Simulation summary

O transfer from adsorbed O<sub>3</sub> to the surface, leaving adsorbed O<sub>2</sub>, on Rh(211) already bearing 1.7 MeCp ligands per square nanometer, 1.78 nm² cell | harmonic transition-state theory on RPBE//rev-vdW-DF2 (remark: the layer rearranges into a lower form than its reference; it may split as it lands; the layer has a lower arrangement that the search missed; no saddle was found on the path) | log10(k<sub>rev</sub>/s⁻¹) at 300 °C, per site at unit coverages: -10.0
the reaction Si3H8* + Br* → SiH3SiH2SiH2* + HBr* on Si-terminated hexagonal MoSi2(10-11) | harmonic transition-state theory on r2SCAN+rVV10//rev-vdW-DF2 (remark: the same calculation in rev-vdW-DF2 missed its lab check on barriers; a bond is so stretched that an adsorbate may be little more than its pieces) | log10(k<sub>rev</sub>/s⁻¹) at 300 °C, per site at unit coverages: -1.0
SiH<sub>3</sub>Cl* scission to SiH<sub>3</sub>* + Cl* on Si-terminated TaSi<sub>2</sub> (10-12) precovered by 9.2 Cl nm⁻², 1.53 nm² cell | harmonic transition-state theory on r2SCAN+rVV10//rev-vdW-DF2 (remark: the same calculation in rev-vdW-DF2 missed its lab check on clean surfaces' barriers; the surface itself rearranges; the layer rearranges into a higher form than its reference, and a lower one may exist; an adsorbed state may be short-lived; the layer has a lower arrangement that the search missed; the barrier may be too high, as the path starts above the reactants' lowest state; counts from the reactant's rearranged layer; the top may be too high, as its layer is in a higher form than the reactant's; may include a further rebuilding of the surface; the layer is metastable) | log10(k<sub>rev</sub>/s⁻¹) at 300 °C, per site at unit coverages: 0.8
HCOOH* → HCOO* + H* on Mo(321) already carrying 7.2 × 10¹⁴ Cl adatoms/cm², 1.11 nm² cell | harmonic transition-state theory on r2SCAN+rVV10//rev-vdW-DF2 (remark: the same calculation in rev-vdW-DF2 missed its lab check on clean surfaces' barriers) | log10(k<sub>rev</sub>/s⁻¹) at 300 °C, per site at unit coverages: 2.8
the reaction SiH3CH3* → CH3* + SiH3* on Ru/Si-terminated CsCl-type RuSi(110) precovered with 6.2 CO per nm², 0.97 nm² cell | harmonic transition-state theory on optB88-vdW//rev-vdW-DF2 (remark: the same calculation in rev-vdW-DF2 missed its lab check on clean surfaces' barriers; the surface itself rearranges) | log10(k<sub>rev</sub>/s⁻¹) at 300 °C, per site at unit coverages: -1.1 | log10(reaction probability per collision from the gas) at 300 °C, site blocking by the layer ignored: -9.8
loss of one I from adsorbed SiI<sub>3</sub>N(C(CH<sub>3</sub>)(NCH(CH<sub>3</sub>)<sub>2</sub>))(CH(CH<sub>3</sub>)<sub>2</sub>) to adsorbed SiI<sub>2</sub>N(C(CH<sub>3</sub>)(NCH(CH<sub>3</sub>)<sub>2</sub>))(CH(CH<sub>3</sub>)<sub>2</sub>) plus adsorbed I on Ni/Si-terminated NiSi(010) in the b < a < c setting | harmonic transition-state theory on rev-vdW-DF2 (remark: this method missed its lab check on barriers; the surface itself rearranges) | log10(k<sub>rev</sub>/s⁻¹) at 300 °C, per site at unit coverages: -8.6 | log10 of the reaction probability per incident gas molecule at 300 °C: -0.9
reaction Al(EtCp)(CH3)2* → Al(CH3)2* + (EtCp)* on Al-terminated Ni2Al3(10-11) | harmonic transition-state theory on RPBE//rev-vdW-DF2 | log10(k<sub>rev</sub>/s⁻¹) at 300 °C, per site at unit coverages: 4.5 | log10 of the reaction probability per incident gas molecule at 300 °C: -5.8
reaction AlCpI2* → AlCpI* + I* on Al/Cu-terminated η2-CuAl(001) (axes b < c < a) | harmonic transition-state theory on RPBE//rev-vdW-DF2 (remark: an adsorbate has partly split; the barrier may be too low, as DFT didn't follow the whole path) | log10(k<sub>rev</sub>/s⁻¹) at 300 °C, per site at unit coverages: 9.9
reaction H<sub>2</sub>* → 2 H* on Ir(211) precovered with 2.2 hfac per nm², 1.82 nm² cell, hfac: hexafluoroacetylacetonate | harmonic transition-state theory on optB88-vdW//rev-vdW-DF2 (remark: the same calculation in rev-vdW-DF2 missed its lab check on clean surfaces' barriers; the saddle is mainly another motion than the bond's breaking) | log10(k<sub>rev</sub>/s⁻¹) at 300 °C, per site at unit coverages: 7.1
reaction Al(CH3CH(CH2)CH3)3* + ZrCpCl3* → Al(CH3CH(CH2)CH3)3Cl* + ZrCpCl2* on Al-terminated D023-ZrAl3(110) | harmonic transition-state theory on optB88-vdW//rev-vdW-DF2 (remark: the same calculation in rev-vdW-DF2 missed its lab check on barriers; only an estimate, as no saddle converged; a reactant or product has no intact minimum) | log10(k<sub>rev</sub>/s⁻¹) at 300 °C, per site at unit coverages: 5.9
surface step CH<sub>3</sub>NC(CH<sub>2</sub>)NCH<sub>2</sub>* → CH<sub>3</sub>NC(CH<sub>2</sub>)N* + CH<sub>2</sub>* on aluminum/copper-terminated θ-CuAl<sub>2</sub>(101) | harmonic transition-state theory on rev-vdW-DF2 (remark: this method missed its lab check on barriers; a lower minimum than the products' lies just after the saddle) | log10(k<sub>rev</sub>/s⁻¹) at 300 °C, per site at unit coverages: -0.9
reaction Ni(CH2CHCH2)(Cp)* → Ni(cyclo[CCHCHCHCH])(CH2CHCH2)* + H* on Al-terminated NiAl(100) | harmonic transition-state theory on r2SCAN+rVV10//rev-vdW-DF2 (remark: the same calculation in rev-vdW-DF2 missed its lab check on barriers; an adsorbate's ring lies on the surface, and has nearly left its metal) | log10(k<sub>rev</sub>/s⁻¹) at 300 °C, per site at unit coverages: -5.0